Simulation summary

r2SCAN+rVV10 predicts that monoclinic HfLi₂Br₆ (C2/m, No. 12) has an effective mass of electrons of 1.92 m_0.
r2SCAN+rVV10 gives KAg3S2 (P-3m1) an effective mass of electrons of 0.39 m_0.
r2SCAN+rVV10, without spin-orbit coupling gives K5Au2AsO4 (P-42m) an effective mass of electrons of 0.51 m_0.
DFT-r2SCAN gives orthorhombic Hg₂AgAsO₄ (Pbam, No. 55) an effective mass of electrons of 0.28 m_0.
DFT-r2SCAN gives CaPb2GeS4 (R-3m) an effective mass of electrons of 0.30 m_0.
r2SCAN+D3 predicts that rhombohedral SbAsBr₆ (R3, No. 146) has an effective mass of electrons of 1.06 m_0.
r2SCAN+rVV10 gives monoclinic SbTeI (C2/m, No. 12) an effective mass of electrons of 0.29 m_0.
r2SCAN+rVV10 predicts that hexagonal BaKSb (P6₃/mmc, No. 194) has an effective mass of electrons of 0.34 m_0.
DFT-r2SCAN gives Sr2BiNbO6 (Pc) an effective mass of electrons of 1.07 m_0.
r2SCAN+rVV10 gives 1T-ZrS₂ an effective mass of electrons of 0.73 m_0.
DFT-r2SCAN gives tetragonal Mn₃Sb₂ (P4₂/nmc, No. 137) an effective mass of electrons of 1.55 m_0.
DFT-r2SCAN gives orthorhombic AgLa₄LiO₈ (Cmmm, No. 65) an effective mass of electrons of 1.22 m_0.